Calculated properties

[DFT (PBEsol)] IrCoCu2Al6 (No. 156): ΔH_f = -0.48 eV per atom
[PET-OMat-S (machine-learned potential)] MgCu2SnSe4 (P-42m), S substituting for Se, 1 in 16: energy of substitution = -0.16 eV
[r2SCAN meta-GGA] FeCu2Al4 (No. 139): electronic density of states near the Fermi level (within about 0.4 eV) = 0.469 states/eV per atom
[TM] Hg3Zn5S3Se5 (No. 156), neutral Se-site vacancy (site 5 of 5), 48-atom cell, from the pure elements (remark: doubtful: it includes the strain energy of another functional's geometry): ΔE_f = 3.49 eV
[MACE-MPA-0 (machine-learned potential)] Cu8Ge (I4/mmm), (100) surface, 7.6 Å film: E_surf = 1.44 J m-2
[HSE06 hybrid DFT] MgRhIn2 (No. 63), (001)-oriented surface, 16.8 Å film: electronic density of states near the Fermi level (within about 0.2 eV) = 0.409 states/eV per atom
[r2SCAN meta-GGA] Pt2Cu2Al (No. 166), Fe on the Pt site, 1 in 14: electronic density of states near the Fermi level (within about 0.4 eV) = 0.515 states/eV per atom, electron spin polarization in an energy window around E_F = -6.81 %, net spin magnetization integrated over the cell = 4.244 Bohr magnetons, largest atomic spin magnetic moment = 3.492 Bohr magnetons
[SevenNet-l3i5 (machine-learned potential)] Sc2SiGeO7 (No. 74): B_0 = 227 GPa
[HSE06 hybrid DFT] La2PdSi3 (No. 191), As on the Si site, 1 in 12: electronic density of states near the Fermi level (within about 0.4 eV) = 0.329 states/eV per atom
[r2SCAN+rVV10] Ge4Sb2Te7 (R-3m), Cl substituting for Te (site 4 of 4), 1 in 28 (remark: doubtful): energy of substitution = -0.28 eV
[optPBE-vdW] CaMg2Rh (No. 62), (010)-oriented surface, 3.9 Å film: electronic density of states near the Fermi level (within about 0.2 eV) = 0.479 states/eV per atom
[HSE03] Sc2Bi2Sb2Te9 (No. 8), two-dimensional (2D) nanosheet, 2 layers: ionisation energy = 5.19 eV
[DFT (PBEsol)] CaSn3GeO9 (C2): ΔH_f = -1.81 eV per atom
[PBEsol+SOC] HCrO2 (No. 9), neutral O interstitial, 32-atom cell: net spin magnetization integrated over the cell = 0.003 Bohr magnetons, largest atomic spin magnetic moment = 2.736 Bohr magnetons, maximum absolute local orbital moment = 0.030 Bohr magnetons
[r2SCAN meta-GGA] Pb4SnS3Se2 (No. 44), (100)-oriented surface, 8.4 Å film: E_surf = 0.23 J m-2
[r2SCAN meta-GGA] InSn5Ge6Si4 (No. 1), middle pair: shortest In···In pair distance d_min = 3.945 Å
[r2SCAN meta-GGA] MnFe3Ni8 (No. 22), Pt on the Fe site (next to 12 Ni), 1 in 9: cell length a = 4.991 Å, unit cell dimension b = 7.208 Å, lattice constant c = 15.01 Å, average nearest-neighbor distance at the 12-coordinate dopant site = 2.550 Å, per-atom volume change ΔV/V_0 = 1.080 %
[HSE06 hybrid DFT] SrHN (No. 62), (010)-oriented surface, 7.8 Å film (remark: doubtful: it includes the strain energy of another functional's geometry): E_surf = 0.68 J m-2
[r2SCAN+rVV10] FeCoNi4S8 (No. 119), neutral S antisite on the Ni site, 28-atom cell: electronic density of states near the Fermi level (within about 0.4 eV) = 0.531 states/eV per atom
[HSE06 hybrid DFT] SrO4Cl2, neutral O-site vacancy in a sheet, 28-atom cell: computed largest energy gap near the Fermi level = 4.576 eV, computed energy gap between occupied and unoccupied states = 4.576 eV
[r2SCAN meta-GGA] Ba6SSe5 (No. 12), Sb on the Se site (site 2 of 3), 1 in 20 (remark: doubtful): largest atomic spin magnetic moment = 0.593 Bohr magnetons
[PBEsol+DMFT] ScTiCo2 (No. 225): largest persistent d-electron local moment in the paramagnet = 0.327 Bohr magnetons, instantaneous d-shell moment (maximum over sites) = 1.622 Bohr magnetons, mass enhancement m*/m = 1.517
[SOGGA] Ta2NbSiC4 (P3m1), (11-20) surface, 8.2 Å film: vacuum work function = 4.03 eV
[DFT-LDA] Si2Te (No. 63), two-dimensional (2D) nanosheet, 3 layers: electronic density of states near the Fermi level (within about 0.2 eV) = 0.150 states/eV per atom
[r2SCAN meta-GGA] FeSb2Se4 (No. 2) (remark: not the ground state; doubtful: the cell isn't fully relaxed): electronic density of states near the Fermi level (within about 0.4 eV) = 0.110 states/eV per atom, electron spin polarization in an energy window around E_F = -87.43 %, largest atomic spin magnetic moment = 3.484 Bohr magnetons
[MACE-MPA-0 (machine-learned potential)] Ni2AuInSb (No. 156), (11-20)-oriented surface, 8.5 Å film: E_surf = 0.78 J m-2
[HSE06 hybrid DFT] K2N2F (No. 12) (remark: doubtful: it includes the strain energy of another functional's geometry): ΔH_f = -1.06 eV per atom
[PBEsol+DMFT] Heusler TiCo2Ga: largest persistent d-electron local moment in the paramagnet = 0.357 Bohr magnetons, instantaneous d-shell moment (maximum over sites) = 1.576 Bohr magnetons
[LDA+SOC] UAsTe (No. 129), Bi on the Te site, 1 in 8: electronic density of states near the Fermi level (within about 0.4 eV) = 1.913 states/eV per atom, net spin magnetization integrated over the cell = 12.16 Bohr magnetons, largest atomic spin magnetic moment = 1.520 Bohr magnetons, maximum absolute local orbital moment = 2.654 Bohr magnetons
[DSH] CaZrTi2O7 (No. 5), neutral O interstitial, 33-atom cell: computed largest energy gap near the Fermi level = 6.993 eV, computed energy gap between occupied and unoccupied states = 6.993 eV
[DFT (PBEsol)] Fe13Ge3 (No. 221): cell length a = 5.626 Å; vs observed: a = 5.763 Å
[PBEsol+D3] GeO2 (germanium dioxide) (No. 62), (100)-oriented surface, 7.2 Å film: electron affinity (EA) = 4.20 eV